Computed values

* self-trapped-hole peroxide state (q = +2) in a-In-Ga-Zn-O with In:Ga:Zn = 3:1:2, on atoms within a few Å of an O site at the top of the valence band, originally bonded to Ga at 1.97 Å, Zn at 1.97 Å, Zn at 2.01 Å, Zn at 2.03 Å, Fermi level at the conduction band minimum, against the perfect film: DFT (r2SCAN) (remark: a learned potential made the glass; not checked against measurements, and a related check on crystals missed; one site in one model; the holes would rather be in the valence band) formation energy (charge +2) 2.50 eV
* monoclinic ZnGaInO4 in P2/m, magnesium-fluorine pair (Mg_Zn–F_i), Ga and Zn ordered in rows, charge -1, atom: F with 1 Mg at 1.91 Å, 1 Ga at 1.95 Å, 1 Zn at 2.01 Å and 6 O at 2.32 to 2.48 Å, part of the defect: PBEsol ΔSCF on r2SCAN geometries (remark: such values missed their lab check, which had only other elements) core-level F 1s binding-energy shift (relative to F on O's site at charge +1) -1.80 eV
* amorphous multicomponent oxide with In, Ga and Zn cations in a mole ratio of 1:3:2, O atom (bonded to 2 Ga and 2 Zn; 3.79 Å from the defect) at an O vacancy holding two H (charge +2; as one H on metal and a hydroxyl; the missing O was bonded to 2 In, 1 Ga and 1 Zn; nearest metals Ga at 1.7 Å, In at 2.2 Å, Zn at 2.6 Å, In at 2.7 Å and Ga at 3.7 Å): DFT (r2SCAN) (remark: such values missed their lab check; a learned potential made the glass) quadrupole coupling C_Q of ¹⁷O 2.82 MHz, field-gradient asymmetry η 0.89
* tBuNH2 adsorbed on bare W(110), molecular adsorbate, areal density 0.88 nm⁻²: r2SCAN+rVV10 deformation energy of the surface 0.13 eV, deformation energy of the adsorbate 0.08 eV, interaction energy of the deformed adsorbate and surface -1.81 eV, nonlocal dispersion term of the adsorption energy -0.48 eV